Calculated properties

With DFT-HSE06, we obtain for a hafnium interstitial defect (Hf_i) in diamond cubic silicon (at the energy minimum of the migration path) (remark: the same calculation in r2SCAN missed its lab check) an isotropic elastic dipole in charge state +1 with the Fermi level at the VBM (positive for lattice expansion) of 8.5 eV.